Relaxed structures from a DFT study of these cases:
- an O vacancy with 2 N in place of 2 O beside it near the interface of amorphous Al2O3 on amorphous InGaZnO4
- an O vacancy near the interface of amorphous Al2O3 on amorphous InGaZnO4

They can include metastable forms and reference structures, such as a clean host or a free molecule. Learned potentials proposed many of the starting structures, and made any amorphous part.

A periodic cell (Al52Ga20In20N2O155Zn20, charge +5, net moment 1 μB), relaxed in HSE06:
269
Lattice="11 0 0 0 11 0 0 0 25.6374" pbc="T T T"
O 7.547 9.465 0.241
O 0.263 9.905 0.25
Ga 8.301 3.735 0.312
In 2.572 3.886 0.514
Zn 6.915 0.245 0.633
O 5.631 7.179 0.582
Zn 3.547 0.539 0.681
Ga 5.766 5.317 0.986
In 9.393 9.082 1.019
In 3.543 7.466 1.06
O 1.396 7.695 1.134
O 5.906 3.217 1.157
O 8.998 5.276 1.17
In 10.956 6.128 1.171
O 3.898 5.272 1.445
O 9.074 2.625 1.596
Zn 10.977 2.893 1.638
O 3.318 9.834 1.632
O 0.419 0.969 1.747
O 3.078 2.177 1.727
Zn 1.442 9.625 1.828
O 5.825 0.313 2.332
O 0.943 4.449 2.25
O 9.686 7.561 2.489
O 8.825 10.542 2.499
Ga 5.771 2.126 2.56
O 6.38 5.539 2.8
Zn 8.47 5.859 2.974
Ga 10.376 0.3 3.073
O 4.228 7.619 3.055
Zn 8.771 2.868 3.448
Zn 4.562 4.787 3.363
In 4.31 9.791 3.427
Ga 2.841 2.056 3.525
O 0.459 9.767 3.536
O 1.013 6.729 3.767
O 7.116 2.063 3.884
O 4.593 2.814 3.857
Ga 10.723 8.024 3.939
Ga 1.336 4.893 4.024
In 7.334 10.877 4.047
In 6.051 7.214 4.18
O 6.099 9.264 4.224
Zn 2.806 7.192 4.285
O 3.1 0.404 4.357
O 9.465 4.389 4.376
O 10.059 1.457 4.469
O 1.66 2.995 4.547
O 3.165 5.252 4.611
O 8.019 6.846 4.835
Zn 1.622 10.16 5.115
O 3.045 8.859 5.201
Ga 5.83 2.558 5.377
Zn 10.819 3.186 5.44
O 6.402 4.26 5.528
O 8.526 10.176 5.619
O 10.585 8.201 5.733
O 6.048 0.745 5.782
O 0.831 4.923 5.957
In 8.339 5.056 5.978
Zn 4.028 0.574 6.083
O 5.298 6.919 6.086
In 9.842 0.554 6.423
In 2.751 4.132 6.445
In 8.608 8.231 6.484
O 4.225 2.543 6.594
Zn 0.303 6.624 6.696
O 0.748 10.739 6.724
In 3.887 8.061 7
O 9.992 2.622 7.14
Zn 5.679 5.265 7.058
O 9.42 6.335 7.314
O 4.378 10.177 7.35
O 1.731 7.701 7.635
In 6.517 10.735 7.608
O 7.43 4.546 7.9
O 3.905 5.336 7.856
O 7.13 8.743 7.853
Ga 0.859 9.343 7.911
O 8.446 0.568 8.026
O 2.159 2.979 8.065
Ga 4.067 2.36 8.523
In 8.026 2.63 8.507
O 5.995 1.839 8.577
O 10.156 9.217 8.668
In 0.32 3.08 8.87
Zn 8.662 5.619 9.012
O 4.239 8.15 9.112
Ga 3.992 10.083 9.218
O 3.507 0.871 9.438
O 2.005 9.695 9.374
O 9.513 3.877 9.687
Ga 4.172 5.339 9.672
Zn 2.253 7.7 9.719
In 6.425 8.051 9.741
In 9.412 10.957 9.838
O 10.97 1.282 9.865
O 5.816 10.231 9.876
Zn 1.7 0.466 10.11
O 4.121 3.509 10.068
O 5.864 5.954 10.062
O 8.376 7.167 10.1
Ga 9.938 8.08 10.165
Zn 6.152 1.176 10.419
O 0.434 7.049 10.367
O 8.115 1.503 10.468
O 1.286 3.844 10.809
O 3.163 6.309 10.96
Ga 2.85 2.962 11.323
O 9.915 9.556 11.33
In 9.35 2.793 11.522
Zn 6.485 5.144 11.645
In 0.775 5.591 11.702
O 2.149 1.331 11.785
O 5.92 8.288 11.897
O 3.454 9.243 11.915
O 5.332 1.193 12.116
Ga 4.284 7.421 12.085
Zn 5.132 10.268 12.22
O 7.595 3.787 12.374
O 10.108 4.513 12.773
O 10.058 1.331 12.887
O 3.706 3.442 12.912
Ga 0.932 1.19 13.105
O 5.456 5.864 13.101
Ga 9.931 9.041 13.121
O 8.543 7.9 13.199
O 0.643 8.163 13.379
Ga 2.322 9.118 13.353
Ga 4.986 2.26 13.485
Ga 6.89 8.453 13.537
Zn 3.568 5.217 13.585
O 3.235 7.244 13.604
Al 8.519 4.475 13.67
O 1.199 5.415 13.759
O 6.391 10.19 13.847
O 1.479 10.701 13.992
O 0.99 2.552 14.303
Al 0.097 4.044 14.297
O 7.822 5.755 14.591
Al 0.832 6.932 14.678
O 9.658 10.031 14.667
In 9.409 1.095 14.918
O 9.333 3.449 14.885
N 5.983 3.657 14.874
Al 5.996 5.949 14.893
O 5.828 7.747 15.026
O 4.91 1.194 15.054
O 3.164 9.235 15.092
Al 3.722 7.547 15.418
Al 6.143 10.892 15.422
O 4.255 5.715 15.459
O 10.312 7.209 15.527
Al 2.023 10.418 15.735
O 2.97 3.444 15.84
O 2.071 6.77 15.878
O 7.659 0.632 16.032
N 5.86 3.514 16.021
Al 8.685 6.549 15.964
Al 1.292 2.572 16.142
O 0.471 4.259 16.088
Al 9.942 8.937 16.056
O 2.359 1.096 16.235
Al 2.708 5.118 16.241
Al 3.939 2.058 16.258
O 8.274 8.255 16.379
O 0.557 9.646 16.422
O 10.565 1.854 16.557
O 5.614 9.745 16.681
Al 9.755 3.565 16.756
O 6.667 6.15 16.767
Al 6.527 8.104 16.82
O 8.991 5.2 17.078
O 7.98 2.941 17.335
O 4.033 7.713 17.303
Al 7.309 4.585 17.476
O 2.777 10.225 17.647
Al 7.797 1.228 17.745
Al 4.288 9.38 17.814
O 4.236 1.82 17.934
O 2.567 5.218 17.964
O 1.524 2.605 18.067
Al 1.025 9.578 18.143
Al 2.569 1.045 18.343
Al 2.807 6.918 18.386
O 10.28 3.529 18.538
O 6.448 0.498 18.612
O 1.44 7.959 18.613
O 6.652 8.308 18.623
O 10.251 9.102 18.58
O 9.275 0.805 18.667
Al 10.837 1.806 18.683
Al 1.156 4.33 18.717
O 0.894 0.238 18.829
O 0.119 5.766 18.874
O 7.401 4.933 19.208
Al 9.471 5.087 19.246
Al 10.746 7.455 19.313
Al 7.272 6.838 19.428
O 8.992 6.876 19.404
Al 5.123 1.493 19.497
O 4.554 9.379 19.607
Al 9.479 10.316 19.624
Al 6.358 9.95 19.785
O 3.324 0.911 19.986
O 3.505 6.737 19.991
O 0.446 1.935 20.448
O 6.015 2.815 20.424
O 1.855 4.262 20.397
O 7.99 10.095 20.43
O 5.954 6.391 20.5
Al 0.953 0.218 20.764
Al 6.093 4.61 20.846
Al 4.838 7.771 20.78
O 2.028 9.769 20.829
O 5.593 0.358 20.876
O 9.761 4.72 20.953
O 0.126 7.475 21.032
Al 3.736 10.438 20.993
Al 2.952 5.482 21.105
O 10.402 10.43 21.082
O 6.22 8.788 21.398
Al 1.277 3.005 21.522
O 4.36 4.537 21.652
Al 6.614 1.672 21.826
Al 1.652 8.194 21.797
Al 0.065 5.79 21.851
O 3.616 8.342 22.003
Al 7.604 9.632 22.106
O 1.846 6.31 22.193
O 8.277 2.353 22.261
O 7.191 4.838 22.301
Al 8.884 4.205 22.415
O 0.987 0.487 22.548
O 2.658 2.476 22.556
O 0.415 4.002 22.66
O 3.859 10.96 22.763
Al 10.589 10.256 22.882
O 6.994 0.105 22.98
Al 4.127 3.357 22.951
O 9.056 9.086 22.976
O 5.598 2.39 23.124
O 9.77 5.943 23.097
Al 2.457 0.858 23.329
O 0.762 8.884 23.282
O 5.026 6.471 23.532
Al 4.138 7.935 23.632
Al 6.578 5.785 23.676
Al 5.352 10.855 23.719
Al 9.274 7.473 23.759
Al 8.721 1.733 23.874
O 10.002 0.536 24.201
O 9.327 3.545 24.234
O 7.572 7.183 24.184
O 5.357 9.147 24.22
Al 0.11 3.934 24.36
O 4.077 3.485 24.72
O 2.823 8.032 24.771
O 2.143 0.529 24.985
Al 5.726 2.626 25.014
Al 1.032 8.394 25.01
O 6.719 4.639 25.077
O 5.19 0.812 25.223
O 7.503 1.953 25.16
O 10.27 7.654 25.222
Al 6.537 8.235 25.173
O 1.025 5.12 25.269
O 0.608 2.577 25.366
Al 0.439 0.739 25.513

A periodic cell (Al52Ga20In20N2O155Zn20, charge +3, net moment 1 μB), relaxed in HSE06:
269
Lattice="11 0 0 0 11 0 0 0 25.6374" pbc="T T T"
O 7.567 9.458 0.24
O 0.269 9.908 0.229
Ga 8.303 3.748 0.293
In 2.596 3.92 0.5
Zn 6.907 0.234 0.593
Zn 3.532 0.574 0.647
O 5.694 7.191 0.633
Ga 5.713 5.308 1.027
In 3.571 7.463 1.025
In 9.415 9.073 1.012
In 10.982 6.127 1.139
O 1.41 7.706 1.11
O 5.885 3.217 1.17
O 9.024 5.279 1.153
O 3.863 5.351 1.326
O 9.075 2.637 1.585
Zn 10.99 2.891 1.611
O 3.337 9.875 1.607
O 0.423 0.965 1.728
O 3.08 2.191 1.716
Zn 1.47 9.632 1.791
O 0.957 4.446 2.237
O 5.886 0.304 2.331
O 9.741 7.543 2.489
O 8.877 10.514 2.523
Ga 5.819 2.111 2.563
O 6.424 5.549 2.822
Zn 8.515 5.852 2.959
O 4.299 7.685 3.022
Ga 10.428 0.284 3.084
Zn 8.825 2.842 3.443
In 4.35 9.83 3.386
Ga 2.884 2.056 3.513
O 0.52 9.754 3.522
O 1.129 6.721 3.746
O 7.16 2.059 3.91
O 4.648 2.728 3.892
Zn 4.98 4.719 3.88
Ga 10.817 7.996 3.915
Ga 1.454 4.883 3.986
In 6.113 7.307 4.147
In 7.413 10.884 4.075
Zn 2.933 7.162 4.268
O 6.119 9.331 4.268
O 3.135 0.399 4.355
O 9.455 4.394 4.367
O 10.108 1.463 4.465
O 1.708 2.997 4.532
O 3.27 5.216 4.626
O 8.047 6.873 4.832
Zn 1.669 10.123 5.115
O 3.095 8.839 5.196
Ga 5.876 2.494 5.43
Zn 10.859 3.216 5.43
O 6.317 4.274 5.457
O 8.64 10.184 5.616
O 10.648 8.164 5.703
O 6.128 0.715 5.838
O 0.892 4.928 5.92
In 8.348 5.085 5.951
O 5.302 6.896 6.026
Zn 4.063 0.551 6.083
In 9.91 0.581 6.464
In 2.784 4.114 6.469
In 8.697 8.254 6.511
O 4.281 2.515 6.61
Zn 0.359 6.61 6.692
O 0.8 10.714 6.715
In 3.93 8.065 6.998
O 10.039 2.64 7.123
Zn 5.709 5.297 7.088
O 9.465 6.322 7.302
O 4.393 10.176 7.355
O 1.771 7.693 7.637
In 6.553 10.723 7.681
O 7.45 4.526 7.809
O 7.164 8.712 7.83
O 3.934 5.334 7.862
Ga 0.9 9.342 7.931
O 2.195 2.907 8.032
O 8.489 0.57 8.055
Ga 4.104 2.342 8.546
In 8.05 2.622 8.548
O 6.036 1.856 8.629
O 10.181 9.194 8.644
In 0.358 3.058 8.901
Zn 8.687 5.594 8.986
O 4.307 8.156 9.099
Ga 4.045 10.066 9.233
O 2.057 9.662 9.384
O 3.58 0.851 9.494
O 0.049 1.172 9.685
O 9.495 3.85 9.677
Ga 4.223 5.331 9.69
Zn 2.272 7.661 9.712
In 6.466 8.065 9.767
O 5.909 10.256 9.794
In 9.43 10.974 9.892
O 5.948 5.933 9.985
Zn 1.756 0.431 10.127
O 4.175 3.501 10.063
O 8.407 7.143 10.081
Ga 9.964 8.066 10.147
O 0.45 7.028 10.362
Zn 6.139 1.17 10.507
O 8.127 1.517 10.52
O 1.42 3.911 10.643
O 3.225 6.353 10.918
Ga 2.889 2.969 11.33
O 9.898 9.528 11.321
In 9.234 2.86 11.649
Zn 6.563 5.25 11.636
In 0.681 5.509 11.669
O 2.086 1.377 11.763
O 5.905 8.338 11.89
O 3.437 9.316 11.952
Ga 4.283 7.461 12.089
O 5.332 1.3 12.221
O 7.542 3.852 12.452
Zn 4.972 10.413 12.462
O 10.251 4.351 12.632
O 10.015 1.27 12.884
O 3.678 3.497 12.903
O 5.365 5.928 12.984
Ga 0.896 1.193 13.11
Ga 9.863 9.022 13.126
O 8.457 7.906 13.186
O 0.569 8.164 13.39
Ga 2.266 9.1 13.369
Zn 3.38 5.251 13.544
Ga 5.099 2.476 13.599
O 3.182 7.281 13.575
Ga 6.811 8.441 13.587
O 1.141 5.439 13.766
O 6.284 10.17 13.923
O 1.457 10.703 13.982
Al 7.845 4.175 14.147
Al -0.001 4.029 14.248
O 0.94 2.551 14.3
Al 5.808 5.837 14.744
Al 0.724 6.938 14.692
O 9.634 10.012 14.664
N 6.105 3.749 14.771
O 7.658 5.796 14.78
In 9.412 1.058 14.941
O 9.27 3.418 14.869
O 4.926 1.312 15.143
O 5.774 7.653 15.083
O 3.136 9.24 15.088
O 4.126 5.72 15.416
Al 3.664 7.548 15.435
Al 6.072 10.964 15.47
O 10.23 7.203 15.579
Al 2.006 10.437 15.74
O 2.944 3.452 15.843
O 1.986 6.814 15.87
O 7.655 0.577 16.045
Al 1.327 2.547 16.118
N 5.858 3.707 16.137
O 0.466 4.266 16.051
Al 8.596 6.575 16.096
Al 9.908 8.945 16.076
Al 2.514 5.112 16.197
O 2.265 1.06 16.311
Al 4.34 2.513 16.348
O 8.227 8.334 16.361
O 0.535 9.629 16.411
O 10.556 1.851 16.552
O 5.541 9.764 16.669
Al 9.735 3.523 16.771
Al 6.503 8.187 16.837
O 8.932 5.122 17.058
O 8.024 2.866 17.331
O 6.799 6.364 17.26
O 3.99 7.702 17.311
Al 7.213 4.474 17.433
Al 7.797 1.188 17.748
O 2.758 10.182 17.66
Al 4.263 9.361 17.835
O 2.492 5.222 17.932
O 4.245 1.936 17.965
O 1.5 2.618 18.07
Al 1.007 9.566 18.13
Al 2.581 1.062 18.208
Al 2.756 6.906 18.371
O 10.268 3.505 18.544
O 6.421 0.508 18.616
O 1.384 7.938 18.611
O 6.646 8.485 18.639
O 10.207 9.087 18.557
O 9.272 0.775 18.665
Al 10.842 1.783 18.658
Al 1.112 4.313 18.718
O 0.877 0.222 18.816
O 0.065 5.737 18.886
Al 7.175 6.782 19.077
O 7.399 4.762 19.218
Al 9.391 5.044 19.221
O 8.912 6.836 19.282
Al 10.671 7.426 19.281
Al 5.095 1.502 19.5
O 4.529 9.365 19.627
Al 9.457 10.296 19.622
Al 6.356 9.954 19.78
O 3.309 0.883 19.921
O 3.47 6.735 19.969
O 5.95 6.395 20.322
O 0.431 1.921 20.441
O 5.978 2.806 20.448
O 1.849 4.255 20.387
O 7.975 10.144 20.466
Al 0.956 0.207 20.721
Al 4.849 7.763 20.733
Al 6.151 4.632 20.754
O 2.024 9.752 20.829
O 5.569 0.357 20.883
O 9.728 4.725 20.942
O 0.072 7.469 21.008
Al 3.725 10.439 20.958
Al 2.943 5.48 21.085
O 10.41 10.404 21.063
O 6.192 8.786 21.436
Al 1.276 2.99 21.498
O 4.37 4.575 21.646
Al 6.598 1.673 21.808
Al 0.037 5.779 21.807
Al 1.635 8.171 21.759
O 3.608 8.286 21.985
Al 7.586 9.62 22.109
O 8.259 2.358 22.25
O 1.809 6.299 22.159
O 7.174 4.859 22.284
Al 8.86 4.204 22.397
O 0.984 0.479 22.524
O 2.673 2.469 22.522
O 0.402 3.976 22.636
O 3.848 10.936 22.751
Al 4.14 3.364 22.916
Al 10.588 10.247 22.852
O 7 0.11 22.991
O 9.05 9.082 22.974
O 5.598 2.381 23.125
O 9.78 5.928 23.1
Al 2.455 0.856 23.297
O 0.752 8.869 23.26
O 5.033 6.479 23.599
Al 4.148 7.948 23.609
Al 6.577 5.774 23.683
Al 9.282 7.466 23.741
Al 5.348 10.854 23.7
Al 8.696 1.718 23.855
O 9.991 0.532 24.181
O 9.308 3.542 24.222
O 7.587 7.168 24.183
O 5.369 9.152 24.23
Al 0.095 3.932 24.331
O 4.071 3.469 24.695
O 2.835 8.067 24.754
O 2.133 0.542 24.958
Al 5.722 2.634 25.006
Al 1.042 8.399 24.984
O 6.708 4.628 25.092
O 5.188 0.811 25.214
O 7.497 1.95 25.161
O 1.02 5.11 25.241
O 10.278 7.653 25.211
Al 6.551 8.222 25.169
O 0.581 2.574 25.345
Al 0.427 0.743 25.483

A periodic cell (Al52Ga20In20N2O155Zn20, charge +2), relaxed in HSE06:
269
Lattice="11 0 0 0 11 0 0 0 25.6374" pbc="T T T"
O 7.571 9.449 0.235
O 0.276 9.902 0.233
Ga 8.312 3.743 0.293
In 2.602 3.914 0.492
Zn 6.908 0.223 0.589
Zn 3.538 0.566 0.646
O 5.714 7.191 0.658
Ga 5.721 5.303 1.028
In 3.583 7.457 1.026
In 9.418 9.066 1.009
In 10.986 6.121 1.136
O 1.416 7.698 1.112
O 5.882 3.206 1.168
O 9.03 5.274 1.158
O 3.869 5.346 1.319
O 9.081 2.634 1.587
Zn 10.997 2.887 1.611
O 3.342 9.869 1.61
O 0.426 0.961 1.727
O 3.082 2.185 1.713
Zn 1.476 9.62 1.794
O 0.961 4.445 2.236
O 5.891 0.296 2.329
O 9.747 7.538 2.489
O 8.881 10.506 2.52
Ga 5.828 2.103 2.562
O 6.431 5.536 2.825
Zn 8.524 5.844 2.969
O 4.305 7.675 3.026
Ga 10.432 0.277 3.082
Zn 8.833 2.835 3.446
In 4.357 9.822 3.39
Ga 2.891 2.052 3.51
O 0.523 9.747 3.521
O 1.139 6.719 3.751
O 7.167 2.049 3.911
O 4.656 2.72 3.89
Zn 4.991 4.71 3.889
Ga 10.819 7.989 3.919
Ga 1.46 4.879 3.986
In 7.424 10.875 4.084
In 6.122 7.298 4.152
Zn 2.944 7.156 4.279
O 6.129 9.322 4.261
O 3.142 0.396 4.353
O 9.458 4.392 4.369
O 10.111 1.456 4.458
O 1.71 2.992 4.522
O 3.276 5.207 4.625
O 8.053 6.866 4.84
Zn 1.676 10.119 5.109
O 3.108 8.842 5.191
Ga 5.881 2.483 5.432
Zn 10.867 3.209 5.426
O 6.323 4.264 5.461
O 8.661 10.174 5.613
O 10.651 8.151 5.705
O 6.133 0.702 5.838
O 0.9 4.921 5.918
In 8.354 5.081 5.961
O 5.289 6.886 6.022
Zn 4.062 0.545 6.088
In 9.915 0.582 6.472
In 2.793 4.112 6.474
In 8.713 8.258 6.548
O 4.291 2.509 6.606
Zn 0.364 6.6 6.697
O 0.805 10.708 6.702
In 3.935 8.069 7.005
O 10.037 2.639 7.106
Zn 5.71 5.294 7.096
O 9.473 6.311 7.31
O 4.385 10.177 7.367
O 1.779 7.689 7.62
In 6.542 10.718 7.699
O 7.444 4.525 7.814
O 7.151 8.704 7.835
O 3.936 5.324 7.87
Ga 0.897 9.333 7.917
O 2.197 2.877 8.006
O 8.481 0.566 8.05
Ga 4.103 2.327 8.546
O 6.032 1.835 8.632
In 8.04 2.617 8.555
O 10.169 9.172 8.605
In 0.368 3.052 8.895
Zn 8.685 5.581 9.002
O 4.298 8.153 9.103
Ga 4.04 10.059 9.26
O 2.043 9.655 9.371
O 3.574 0.843 9.502
O 0.044 1.145 9.618
O 9.503 3.839 9.646
Ga 4.22 5.317 9.705
Zn 2.277 7.666 9.716
In 6.457 8.061 9.8
O 5.91 10.249 9.801
In 9.413 10.977 9.893
O 5.932 5.941 10.015
Zn 1.741 0.416 10.122
O 4.186 3.483 10.054
O 8.403 7.145 10.064
Ga 9.965 8.058 10.127
O 0.453 7.027 10.336
Zn 6.132 1.166 10.532
O 8.122 1.527 10.517
O 1.461 3.922 10.59
O 3.2 6.336 10.921
Ga 2.895 2.949 11.325
O 9.874 9.521 11.293
In 9.244 2.884 11.637
O 2.038 1.381 11.739
Zn 6.526 5.307 11.715
In 0.763 5.522 11.658
O 5.88 8.339 11.915
O 3.42 9.328 11.918
Ga 4.269 7.436 12.124
O 5.336 1.268 12.247
O 7.622 3.945 12.403
Zn 4.979 10.374 12.49
O 10.347 4.323 12.574
O 9.999 1.284 12.874
O 3.679 3.464 12.89
O 5.309 5.957 13.04
Ga 0.878 1.197 13.112
Ga 9.808 9.016 13.105
O 8.397 7.916 13.168
Ga 2.246 9.103 13.343
O 0.522 8.177 13.36
Zn 3.389 5.222 13.539
Ga 5.119 2.457 13.633
O 3.102 7.313 13.553
Ga 6.745 8.362 13.67
O 1.141 5.462 13.774
O 6.231 10.12 13.987
O 1.435 10.697 13.963
Al 7.848 4.192 14.133
Al 0.016 4.039 14.226
O 0.955 2.56 14.289
O 9.619 10.039 14.624
N 6.16 3.719 14.652
Al 0.696 6.968 14.679
O 9.311 3.469 14.848
O 7.643 5.796 14.809
In 9.389 1.087 14.934
Al 5.745 5.648 14.931
O 3.118 9.247 15.078
O 4.944 1.374 15.225
O 5.721 7.584 15.153
O 3.968 5.735 15.365
Al 3.62 7.544 15.426
O 10.187 7.214 15.548
Al 6.045 10.986 15.506
Al 1.971 10.423 15.723
O 2.946 3.45 15.862
O 1.913 6.865 15.902
O 0.511 4.288 16.039
Al 9.875 8.956 16.019
O 7.66 0.564 16.053
Al 1.355 2.542 16.102
N 5.842 4.004 16.138
Al 8.559 6.584 16.117
Al 2.397 5.109 16.167
O 2.199 1.026 16.312
O 8.205 8.371 16.343
Al 4.478 2.732 16.374
O 0.495 9.623 16.406
O 10.559 1.872 16.534
O 5.526 9.774 16.701
Al 9.75 3.538 16.762
Al 6.487 8.195 16.848
O 8.962 5.138 17.086
O 8.075 2.864 17.316
O 6.866 6.414 17.293
O 3.971 7.697 17.311
Al 7.219 4.455 17.395
Al 7.817 1.199 17.739
O 2.738 10.176 17.661
Al 4.234 9.353 17.833
O 4.268 2.001 17.941
O 2.461 5.223 17.914
O 1.508 2.613 18.069
Al 0.985 9.57 18.122
Al 2.605 1.082 18.155
Al 2.732 6.9 18.35
O 10.298 3.515 18.54
O 6.438 0.533 18.617
Al 10.859 1.785 18.645
O 1.381 7.954 18.639
O 10.204 9.091 18.595
O 9.283 0.785 18.671
Al 1.114 4.309 18.721
O 6.654 8.504 18.659
O 0.87 0.216 18.828
O 0.078 5.745 18.931
Al 7.192 6.797 19.081
O 7.401 4.757 19.208
Al 9.392 5.049 19.203
O 8.922 6.841 19.319
Al 10.672 7.439 19.303
Al 5.105 1.532 19.467
O 4.527 9.373 19.629
Al 9.46 10.309 19.63
Al 6.358 9.972 19.767
O 3.331 0.902 19.876
O 3.476 6.729 19.945
O 5.964 6.406 20.329
O 0.435 1.921 20.444
O 1.87 4.241 20.384
O 5.984 2.816 20.451
O 7.972 10.163 20.474
Al 0.951 0.208 20.718
Al 6.174 4.641 20.734
Al 4.847 7.771 20.714
O 5.566 0.373 20.873
O 9.727 4.719 20.936
O 2.048 9.773 20.856
Al 3.741 10.483 20.93
O 0.07 7.487 21.033
Al 2.953 5.482 21.069
O 10.408 10.409 21.078
O 6.181 8.797 21.449
Al 1.288 2.986 21.493
O 4.38 4.588 21.651
Al 6.597 1.677 21.799
Al 0.037 5.779 21.788
Al 1.649 8.171 21.759
O 3.605 8.232 21.991
O 1.806 6.284 22.145
Al 7.587 9.62 22.106
O 8.264 2.351 22.251
O 7.184 4.854 22.284
Al 8.869 4.193 22.388
O 0.981 0.487 22.532
O 2.687 2.461 22.519
O 0.402 3.961 22.632
O 3.855 10.93 22.742
Al 4.149 3.368 22.908
Al 10.595 10.244 22.856
O 7.001 0.109 22.993
O 9.051 9.078 22.977
O 5.607 2.384 23.125
O 9.791 5.918 23.1
Al 2.461 0.848 23.292
O 0.763 8.872 23.268
Al 4.154 7.928 23.611
Al 6.591 5.761 23.685
O 5.046 6.465 23.657
Al 9.292 7.459 23.734
Al 5.351 10.839 23.693
Al 8.695 1.709 23.854
O 9.992 0.525 24.191
O 9.312 3.533 24.226
O 7.599 7.157 24.186
O 5.369 9.14 24.235
Al 0.099 3.926 24.325
O 4.076 3.462 24.691
O 2.842 8.059 24.76
O 2.14 0.536 24.956
Al 5.724 2.624 25.003
Al 1.05 8.395 24.986
O 6.723 4.62 25.1
O 5.19 0.8 25.207
O 7.499 1.941 25.165
O 1.024 5.104 25.239
O 10.284 7.648 25.21
Al 6.554 8.207 25.167
O 0.589 2.571 25.345
Al 0.433 0.738 25.481
